First-principles data

crystal, space group, system, theory, remark, density of states within about 0.2 eV of the Fermi level [states/eV per atom]
AuGeTe4, -, "(100)-cut slab, thickness ≈ 10 Å, indices referred to the ordered cell, Se substituted for the outermost Te", DFT (PBEsol), doubtful, 0.450
V, Pm-3n, -, DFT (r2SCAN), -, 1.147
(001)-oriented V4Al5 surface, "I4/mmm, No. 139", film thickness 5.3 Å, DFT (r2SCAN), -, 0.907
(100)-oriented CaCoSi surface, "P4/nmm, No. 129", film thickness 13.5 Å, r²SCAN+rVV10, -, 0.735